Simulation summary

r2SCAN+rVV10 run on indium monotelluride(111) (Fm-3m), terminated by a half layer of In, with Te beneath finished: surface energy = 0.40 J/m²
r²SCAN run on Cu2ZnSiS4 (Pc) finished: minimum Si–S interatomic distance = 2.14 Å, minimum Cu–S interatomic distance = 2.28 Å, minimum Zn–S interatomic distance = 2.32 Å
r²SCAN run on Sc4Ir7Si6 (Im-3m), (100) surface, ending in Sc4Ir2 over Si and, on the other side, ending in Si over Ir5Si4 finished: mean surface energy γ = 2.28 J/m², mean direction-averaged surface stress (tensile positive) = 2.7 N/m
r2SCAN+rVV10 with HSE06 band edges run on MgHgTe2 (I-42d), La on Hg's site, in the growth that favours it most finished: defect formation energy at the valence band maximum (q = +1) = 0.66 eV, defect formation energy at the valence band maximum (q = -1) = 3.62 eV
r2SCAN with HSE06 band edges run on wurtzite aluminum nitride, substitutional Pt impurity at the Al site, under the most favorable growth conditions for the defect finished: defect formation energy at the valence band maximum (q = -3) = 17.06 eV
r²SCAN run on monoclinic HfO2 (P21/c), N on O's site next to N on O's site finished: lowest energy found at a separation of 3.64 Å relative to the nearest-neighbor pair (charge state -2) = -0.02 eV, lowest energy found at a separation of 3.84 Å relative to the nearest-neighbor pair (charge state -2) = -0.04 eV
r2SCAN+rVV10 with HSE06 band edges run on hafnium disulphide (R-3m), S vacancy, under the most favorable growth conditions for the defect (remark: further charges may be stable) finished: defect formation energy at the valence band maximum (q = +2) = -0.95 eV, defect formation energy at the valence band maximum (q = +1) = 0.76 eV, defect formation energy at the valence band maximum (q = 0) = 2.52 eV
r2SCAN with HSE06 band edges run on ordered Ge0.25Si0.75O2 (P3221), substitutional Al impurity at the Ge site (remark: further charges may be stable) finished: spectral width of the emission at T = 300 K (e⁻ capture, initial q = 0) = 0.85 eV
r²SCAN run on Be2Sn2As3P (C2), neutral P vacancy, phosphorus-rich environment finished: formation energy before relaxation = 3.14 eV, change in net magnetic moment = 1 μB
r2SCAN+U run on SrCrF6 (C2/m), (11-1) surface, ending in 2 F over SrCrF2, from the bulk band edges finished: electron affinity χ = 7.41 eV
r²SCAN run on MgGaF5 (C2221), (130) surface, ending in F over F and Ga, from the bulk band edges finished: electron affinity χ = 4.40 eV
r2SCAN+rVV10 with HSE06 band edges run on PtN2S2 (C2/m), substitutional Si impurity at the N site finished: 0–0 transition energy for hole capture starting from charge state -1 = 2.12 eV, E_rel (h⁺ capture at q = -1) = 0.35 eV, average phonon energy for hole capture in charge state -1 = 34 meV, HR factor S, lower limit (h⁺ capture, charge state -1) = 10.4, classical hole capture barrier from the configuration coordinate diagram (initial charge -1) = 2.20 eV, luminescence peak if a centre of charge -1 captures a hole radiatively = 1.76 eV
HSE06 run on BaLaAgSe2S (Cmcm), interstitial H finished: (+/−) CTL above the VBM = 1.60 eV, (+/−) CTL below the CBM = 0.71 eV
r2SCAN+rVV10 with HSE06 band edges run on Mg2P2Se6 (R-3), P vacancy, in the growth that favours it most finished: defect formation energy at mid-gap = 2.01 eV
HSE06 run on ordered Sc0.25Ga0.75N (Cm), Ga-on-N antisite, at (0.31, 0, 0.3), Wyckoff 2a (remark: further charges may be stable) finished: (+/0) CTL above the VBM = 2.01 eV, (+/0) CTL below the CBM = 1.38 eV, (0/−) CTL above the VBM = 2.59 eV, (0/−) CTL below the CBM = 0.80 eV, (−/2−) CTL above the VBM = 3.01 eV, (−/2−) CTL below the CBM = 0.38 eV
r²SCAN run on 4H-silicon carbide (P63mc), interstitial Ge (Ge_i) diffusion, charge state +2 finished: migration energy in the (0 0 1) plane = 2.06 eV, upper bound on the 3D migration barrier = 2.49 eV